First-principles data

kesterite Cu<sub>2</sub>ZnSnSe<sub>4</sub> (+2.25% equibiaxial strain in (110), other strain components zero) was studied in GGA-PBEsol, where its E<sub>strained</sub> − E<sub>unstrained</sub> equals 10.01 meV/atom and its average in-plane normal stress (+ tensile, − compressive) equals 3.083 GPa.
Within PET-OMat-S (machine-learned potential), Cu3IrGa8 (Pm-3m) is found to have a V/N of 16.9 A^3/atom.
Ir<sub>4</sub>Rh<sub>5</sub>Ni (P4/mmm) (-1.5% strain along the [001] axis, no transverse cell relaxation) was studied in MACE-MPA-0 (machine-learned potential), where its E<sub>strained</sub> − E<sub>unstrained</sub> equals 4.865 meV/atom and its uniaxial stress (+ tensile, − compressive) equals -7.652 GPa.
Within PBEsol+D3(BJ), TeAsBr (P3m1) is found to have a single-crystal elastic constant C33 of 55.36 GPa, a single-crystal elastic constant C44 of 24.78 GPa and a Hill-averaged Poisson ratio of 0.249.
Lu<sub>3</sub>PdNi<sub>2</sub> (P4/mmm) was studied in MACE-MPA-0 (machine-learned potential), where its single-crystal elastic constant C44 equals 31.49 GPa, its Hill-averaged Poisson ratio equals 0.329, its polycrystalline longitudinal elastic wave velocity v<sub>l</sub> equals 3.600 km s⁻¹, its polycrystalline transverse sound velocity equals 1.816 km s⁻¹ and its Debye temperature Θ<sub>D</sub> from the average sound velocity equals 227.5 K.
V3Cr3Sb2 (R32) (at 5 GPa) was studied in MS-PBEl, where its density of states within about 0.2 eV of the Fermi energy equals 0.756 states/eV per atom.
Within HSE, ZrZnPbAl (Pmmm) (-2.4% biaxial strain in the (001) plane) is found to have a theoretical electronic band gap of 0.00 eV.
Within GFN1-xTB (tight binding), Ga<sub>2</sub>Al<sub>2</sub>As<sub>3</sub>Sb (P3m1) is found to have a V/N of 24.0 A^3/atom.